When an ordinary Al–O bond near the interface between the Al2SiO5 film and the GaN(0001) surface (1.1 Å into the amorphous Al2SiO5 from interface 2, the N face, (000-1), of GaN against Al2SiO5, total charge 0, reaction: Al-O + H2 → Al-H + H-O) is calculated with DFT (r2SCAN) (remark: one path at one site in one model; the bonds that change differ from those named; the products have a lower arrangement; not checked against measurements), the energy of the final state relative to the neutral site alone and H2 in the gas is 2.15 eV.
We ran r2SCAN+rVV10 on oxygen vacancy near the HfO2/Si(001) interface (6.5 Å into the amorphous HfO2 from interface 1, the upper (001) face of Si against HfO2, total charge 0, reaction: the O vacancy + H2 → 2 H on its cations) (remark: one path at one site in one model; the H2 is bound to the site; not checked against measurements) and found that its energy of the final state relative to the neutral site alone and H2 in the gas is -1.40 eV.